Computed values

We ran CCSD(T) with measured sublimation enthalpies on the reaction Rh(C2H4)2Cp(g) + 5/4 (CH3)3CNH2(g) → Rh(s) + 51/8 C2H4(g) + 5/4 HCN(g) and found that its reaction enthalpy at 298 K is 4.43 eV.
When the W_Si defect in MoSi₂ (I4/mmm) is calculated with r2SCAN + defect scattering theory (remark: not checked against measurements; only the initial slope, as a whole at.% may add far less; may not be converged with the cell's size), the residual resistivity in the dilute limit (averaged over directions) is 79.9 μΩ cm per at.%, the residual resistivity in the dilute limit (along a) is 93.6 μΩ cm per at.% and the residual resistivity in the dilute limit (along c) is 52.5 μΩ cm per at.%.
We ran harmonic transition-state theory on optB88-vdW//rev-vdW-DF2 on CH₃CCHC(ads) → CH₂CCHC(ads) + H(ads) on NiSi(111) with mixed Ni/Si termination (remark: the same calculation in rev-vdW-DF2 missed its lab check on barriers) and found that its log10 of the forward rate constant in s⁻¹ (200 °C) is -1.6, its log10 of the forward rate constant in s⁻¹ (300 °C) is 0.8, its log10 of the forward rate constant in s⁻¹ (400 °C) is 2.4 and its log10 of the backward rate constant in s⁻¹ (300 °C, per site at unit coverages) is 2.4.
We ran r2SCAN+rVV10 on wurtzite AlN co-doped with Ca (16.7% of cation sites) and Si (16.7% of cation sites) (zero external stress, random alloy modelled by one Al₃₂Ca₈Si₈N₄₈ SQS) and found that its effective coordination number of N is 3.3 and its mean bond length of N is 1.869 Å.
When hexafluoroacetylacetone (enol) adsorbed on bare Cu2O(111) (coverage 0.81 per nm², reacted: split into C5HO2F6 (on Cu) and H (on O), 1 O-H bond opened) is calculated with RPBE-D3//r2SCAN+rVV10 (remark: not checked against measurements; other products may be lower), the reactive adsorption energy from the gas (negative if exothermic) is -1.31 eV.
When the Si(OH)₃-NHSiF₃ + HF reaction in water (Si–N bond breaking, silicon nitride cluster model) (microsolvated by 3 extra waters, 1 mol/L etchant, associative route) is calculated with PBE0-D3(BJ)/SMD//B3LYP-D4 (remark: this method missed its lab check; in ωB97M-V/SMD it lies below a neighboring minimum, so is no barrier from that side), the Gibbs energy of the third transition state relative to the separated reactants (Si-N breaks, 25 °C) is 15.1 kJ/mol.
We ran DD-r2SCAN on the V_C–Mg_Si pair in 4H-CSi (on the hexagonal site of C and the quasi-cubic site of Si, magnetic moment 1 μB at charge -1 and 0 μB at charge -2, metastable configuration at charge -1) and found that its mass-weighted displacement ΔQ between the charge states (-1/-2) is 1.29 amu^½ Å and its largest displacement of an atom between the charge states (-1/-2) is 0.14 Å.
When TaCl₂(NH₂) → TaCl(NH₂) + Cl (gas phase) is calculated with ωB97M-V//ωB97X-D3(BJ) (remark: not checked against measurements; a ground state's spin is unsure; spin-contaminated), the bond dissociation energy at 0 K is 4.89 eV.
We ran transition-state theory on optB88-vdW//r2SCAN+rVV10 on the reaction Ti(NMe2)4 → C8H23N4Ti* + H* (by C-H scission; Ti(NMe2)4 = tetrakis(dimethylamido)titanium) at a full inhibitor layer of acetic acid (bound by AcOH → C2H3O2* + ½ H2; 7.6 per nm²) on clean Ru(0001) (1.57 nm² periodic slab, gas held at 10 Pa) (remark: not checked against measurements; from a constrained structure, not a true saddle; the final products' energy is unknown; the inhibitors move aside, over an unknown barrier; with estimated vibrations) and found that its log10 of the net rate per site in s⁻¹, ignoring competing reactions (150 °C) is -48.6, its log10 of the net rate per site in s⁻¹, ignoring competing reactions (250 °C) is -40.6 and its log10 of the net rate per site in s⁻¹, ignoring competing reactions (350 °C) is -35.2.
When an O atom (neighbours Zn at 1.93 Å (which has 4 O), Zn at 1.95 Å (3 O), Zn at 1.95 Å (3 O), In at 2.22 Å (5 O); 2.48 Å from the defect) at an O vacancy (charge +1; the missing O was bonded to 1 In and 3 Zn; nearest metals Zn at 2.0 Å, Zn at 2.2 Å, In at 2.4 Å, Zn at 2.8 Å and Zn at 3.4 Å) in non-crystalline In-Zn oxide of metal composition In:Zn = 1:3 is calculated with r2SCAN meta-GGA (remark: not checked against measurements; a learned potential made the glass; it may ionize in a larger cell; this form is never the stable one in HSE06), the isotropic ¹⁷O hyperfine coupling is -76.0 MHz, the principal ¹⁷O hyperfine value (smallest in size) is -66.0 MHz, the principal ¹⁷O hyperfine value (middle in size) is -66.0 MHz and the principal ¹⁷O hyperfine value (largest in size) is -97.0 MHz.
When Au₄Lu (I4/m) (relaxed using the r2SCAN functional) is calculated with r2SCAN + Boltzmann transport with a constant mean free path (remark: not checked against measurements), the transverse orbital magnetoresistance Δρ/ρ (averaged over three axes, with field times mean free path at 100 T nm) is 1.2 %, the transverse orbital magnetoresistance Δρ/ρ (averaged over three axes, with field times mean free path at 1000 T nm) is 33 %, the longitudinal orbital magnetoresistance Δρ/ρ (averaged over three axes, with field times mean free path at 100 T nm) is 0.79 % and the longitudinal orbital magnetoresistance Δρ/ρ (averaged over three axes, with field times mean free path at 1000 T nm) is 21 %.
When a Ga atom (bonded to 4 O and 1 H; to 5 O without the defect; 1.87 Å from the defect) at an O vacancy holding one H (charge +1; as H on metal; the missing O was bonded to 3 Ga; nearest metals Ga at 1.9 Å, Ga at 2.1 Å, Ga at 2.3 Å, In at 3.0 Å and Ga at 3.4 Å) in non-crystalline In-Ga oxide of metal composition In:Ga = 1:5 is calculated with r2SCAN meta-GGA (remark: not checked against measurements; a learned potential made the glass; without the cell's charged background, about 0.2 eV higher per unit of positive charge; with the core hole its sign may differ), the initial-state Ga 1s binding-energy shift (relative to its element's mean in the defect-free film) is 0.47 eV and the initial-state Ga 1s binding-energy shift (relative to the same atom without the defect) is 0.38 eV.
When the reaction [C2H3O2]* + Hf(NMe2)4 → NMe2* + [C2H3O2]Hf(NMe2)3* (Hf(NMe2)4 = tetrakis(dimethylamido)hafnium) at a full inhibitor layer of acetic acid (bound by AcOH + OH* → C2H3O2* + H2O; 5.4 per nm²), less one molecule per cell, on non-crystalline Al₂O₃ with 7.2 surface OH groups per square nanometer (in-plane cell area 1.11 nm²) is calculated with r2SCAN+rVV10 (remark: one patch of a glass that a learned potential made; the reference layer relaxed to a lower form; the slab has a lower form), the Bader charge of the reacting Al atom at the transition state is 2.58 e, the Bader charge of the reacting O atom at the transition state is -1.39 e, the Bader charge of the reacting Hf atom at the transition state is 2.47 e and the Bader charge of the reacting N atom at the transition state is -1.26 e.
When a surface Si atom (bonded to H and 3 Si; 0.5 Å below the adsorbate-free surface's top heavy atom) beside intact adsorbed SiH3(NiPr2) on bare Si(100), with buckled dimers (p(2×2)) (coverage 0.85 per nm²) is calculated with r2SCAN on r2SCAN+rVV10 geometries (remark: at best metastable, as a reacted form is lower), the Bader charge of Si (ground state) is 0.01 e and the Bader charge of Si (with the core hole, counting its charge) is -0.83 e.
We ran PBE0-D3(BJ)//ωB97X-D3(BJ) on the gas-phase dissociative electron attachment e⁻ + MeCpH → C6H7⁻ (SMILES [CH2]C1=CC=CC1) + H (parent molecule: 1-methylcyclopentadiene) (remark: not checked against measurements) and found that its thermochemical threshold energy at 0 K is 2.82 eV.
We ran PBEsol + non-self-consistent spin-orbit coupling on rescaled r2SCAN geometries on a free-standing (100) slab, 1.83 nm thick, of Nb (Im3̄m) (11 ML, T = 300 K, I ∥ [001]) (remark: not checked against measurements) and found that its ballistic conductance per width is 28.5 G₀/nm, its ballistic conductance per cross-sectional area is 1.22 ×10¹⁵ S/m², its ratio to the bulk's ballistic conductance per area is 0.620 and its ratio to the bulk's conductivity (at the same constant relaxation time) is 0.481.
We ran ωB97M-V/SMD//B3LYP-D4 with 12 explicit outer waters plus a DLPNO-CCSD(T) correction found without them on the aqueous complexation reaction Au(H₂O)₂⁺ + C₅H₇O₂⁻ = Au(C₅H₇O₂)(H₂O)⁰ + H₂O (ligand, in any protonation state: acetylacetonate) (remark: the same calculation in ωB97M-V/SMD missed its lab check; the method's mean absolute error on like measurements is 2.3 log units) and found that its log10 of the binding constant at 25 °C is 16.4.
When the electron-induced dipolar dissociation of gaseous YO(OH) into YO⁺ and OH⁻ is calculated with CCSD(T)//ωB97X-D3(BJ) (remark: not checked against measurements), the thermochemical threshold energy at 0 K is 8.89 eV.
We ran detailed balance with unit sticking on optB88-vdW//rev-vdW-DF2 on Al(CH3CH(CH2)CH3)2Cl adsorbed on Al-terminated θ-CuAl2(001) (remark: the same calculation in rev-vdW-DF2 missed its lab check on binding energies) and found that its log10 of the desorption rate constant in s⁻¹ (200 °C) is 0.2, its log10 of the desorption rate constant in s⁻¹ (300 °C) is 3.4 and its log10 of the desorption rate constant in s⁻¹ (400 °C) is 5.5.
When fcc iridium (100) surface with one adsorbed titanium atom per cell (periodic surface cell of 118 Å²) is calculated with r2SCAN meta-GGA (remark: not checked against measurements), the fraction of reflected electrons that keep their in-plane wavevector is 0.75 and the fraction of electrons reflected into another band is 0.26.
When gaseous IrHCl2(CO)2 is calculated with ωB97X-D3(BJ), the dipole moment is 5.19 D.
When NbBr₃/NbSi₂(101̄2) (Si-terminated) is calculated with rev-vdW-DF2 (remark: the surface itself rearranges), the shortest bond from adsorbate Nb to surface Si is 2.59 Å, the shortest bond from adsorbate Nb to surface Nb is 2.98 Å, the shortest bond from adsorbate Br to surface Nb is 2.72 Å and the longest Nb-Br bond length within the adsorbate is 2.67 Å.
When an N atom (bonded to 2 C and Zr, and to Ti of the surface; one of 3 alike) of intact adsorbed Zr(NMe2)4 on pristine TiN (100) facet (surface concentration Γ = 0.86 nm⁻²) is calculated with r2SCAN ΔSCF on r2SCAN+rVV10 geometries (remark: its lab check passed, but had no case like this; the hole is probably overscreened in this small cell), the core-level N 1s binding energy (from the Fermi level, calibrated to one measured line) is 399.14 eV, the core-level N 1s binding-energy shift (relative to the substrate's own line) is 1.92 eV and the final-state (screening) part of the N 1s shift (relative to the substrate's own line) is 1.22 eV.
We ran scalar-relativistic r2SCAN on a pair of neutral Cs and Hf atoms in vacuum (lowest state identified, spin-unrestricted SCF) and found that its expectation value of S² (1.5 Å apart) is 3.76, its expectation value of S² (1.6 Å apart) is 3.77, its expectation value of S² (1.8 Å apart) is 3.78, its expectation value of S² (2 Å apart) is 3.78, its expectation value of S² (2.2 Å apart) is 3.78 and its expectation value of S² (2.4 Å apart) is 3.81.